## rutile tin dioxide, In_Sn–Ga_Sn pair, charge -1, spin 1/2, about Cs symmetry, nucleus: In with 6 O at 2.11 to 2.28 Å, part of the defect, 2.28 Å from the atom with the most spin
DFT-HSE06 results
remark: the isotropic part lacks core polarization
¹¹⁵In hyperfine A-tensor eigenvalue with the smallest absolute value: -52.1 MHz
principal ¹¹⁵In hyperfine coupling constant of intermediate magnitude: -52.8 MHz
principal ¹¹⁵In hyperfine coupling constant of largest magnitude: -58.6 MHz

## bixbyite indium oxide, Sn_In–N_O pair, charge +1, spin 1/2, on the In site with 6 O at a mean 2.18 Å, about C1 symmetry, nucleus: In with 5 O at 2.16 to 2.23 Å and 1 N at 2.17 Å, 2.17 Å from the atom with the most spin
DFT-HSE06 results
remark: the isotropic part lacks core polarization
¹¹⁵In hyperfine A-tensor eigenvalue with the smallest absolute value: -164 MHz
principal ¹¹⁵In hyperfine coupling constant of intermediate magnitude: -166 MHz
principal ¹¹⁵In hyperfine coupling constant of largest magnitude: -168 MHz

## zinc-blende indium phosphide, point defect Fe_In, charge -1, spin 2, about D2d symmetry, nucleus: In with 4 P at 2.56 Å, 8.34 Å from the atom with the most spin, mean of 8 alike
DFT-HSE06 results
remark: the isotropic part lacks core polarization
¹¹⁵In hyperfine A-tensor eigenvalue with the smallest absolute value: 1.73 MHz
principal ¹¹⁵In hyperfine coupling constant of intermediate magnitude: 1.73 MHz
principal ¹¹⁵In hyperfine coupling constant of largest magnitude: 2.02 MHz